LDA run on ScAgSe2 in #166 finished: volume = 20.5 Å³ per atom
r²SCAN run on Sr2RhZn in R3m finished: resistivity at 300 K = 16.6 μΩ cm
PET-MAD-S 1.6 (machine-learned potential) run on ScIn2GaN4 in C2/m, +3% biaxial strain in the (010) plane finished: volume = 12.0 Å³ per atom
HSE06 run on SrLi2SiS4 in #121 finished: computed smallest direct gap = 3.797 eV [measured: band gap 3.94 eV (tetragonal)]
PBEsol run on MoLa6O12 in #148, (10-10)-plane biaxial strain: -0.75% finished: static permittivity = 28.6
TM run on Ga6ScY2 in #191 (remark: doubtful: it relaxed to a cell whose proportions differ from the given one's by over 8%) finished: density of states within about 0.2 eV of the Fermi level = 0.436 states/eV per atom
r²SCAN run on Sn2Sr3Li4N6 in #12 (remark: doubtful) finished: hole mass (harmonic mean over directions) = 0.711 m_e
SevenNet-l3i5 (machine-learned potential) run on Mo2Nb in #63, at 4 gigapascals finished: lowest optical phonon at the zone centre (negative if imaginary) = 120.9 cm⁻¹
MACE-MPA-0 (machine-learned potential) run on AgAuCa in #74 finished: energy of formation = -0.47 eV per atom
SevenNet-l3i5 (machine-learned potential) run on Hg2Cd3SSe4 in #160 finished: bulk modulus = 46 GPa
HSE12+SOC run on WScMg2O6 in #12 finished: density of states within about 0.4 eV of the Fermi level = 0.197 states/eV per atom
r²SCAN run on GaB3N4 in #6, with the lattice vectors of ScB3N4 finished: computed band gap = 1.78 eV
HISS run on BeMgGe2As4 in #82, with the lattice vectors of MgBeSi2As4 finished: computed smallest direct gap = 1.900 eV
HSE06 run on CsBrF2 in #166, (0001)-plane biaxial strain: -1.5% finished: computed smallest direct gap = 4.900 eV
HISS run on InPd6V in #123 finished: net moment = 0.32 μB per atom
mBEEF run on InScGaN3 in #44 finished: energy of formation = -0.59 eV per atom